First-principles data

Calculations on the H interstitial at the interface of coherently strained Si₀.₅Ge₀.₅ on Si(001) (4.2 Å into the Si0.5Ge0.5 from interface 1, bonded to 2 Si at charge +1, bonded to 1 Si at charge -1) with HSE (remark: one site in one model; a metastable level; this method missed its lab check) yield an ET,vert(+1→0) − EV(Si₀.₅Ge₀.₅) of 0.51 eV, an E_relax after vertical transition (+1 → 0) of 0.05 eV, an ET,vert(0→+1) − EV(Si₀.₅Ge₀.₅) of 0.41 eV, an E_relax after vertical transition (0 → +1) of 0.05 eV and a 1D configuration coordinate offset ΔQ, charge states +1/0 of 1.1 amu^½ Å. With HSE, we obtain for a regular Si-Si bond site in the near-interface region of SiO₂ on (001)-oriented Si₀.₅Ge₀.₅ pseudomorphically strained to Si (1.4 Å into the Si0.5Ge0.5 from interface 1, at a site bonded to 1 Ge + 1 O + 2 Si) (remark: one site in one model; one charge is only metastable; this method missed its lab check) an ET,vert(-1→0) − EV(Si₀.₅Ge₀.₅) of 0.70 eV, an E_relax after vertical transition (-1 → 0) of 0.17 eV and a 1D configuration coordinate offset ΔQ, charge states 0/-1 of 3.0 amu^½ Å. With HSE, we obtain for Si dangling bond back-bonded to one Ge, one O and one Si near the interface of HfO₂/SiO₂ on Si₀.₅Ge₀.₅(001) pseudomorphically strained to Si (0.6 Å into the Si0.5Ge0.5 from interface 1, the upper (001) face of Si0.5Ge0.5 against SiO2) (remark: one site in one model; one charge is only metastable; this method failed its lab check on Si and SiC) an ET,vert(+1→0) − EV(Si₀.₅Ge₀.₅) of 0.45 eV, an E_relax after vertical transition (+1 → 0) of 0.46 eV and a 1D configuration coordinate offset ΔQ, charge states +1/0 of 3.1 amu^½ Å.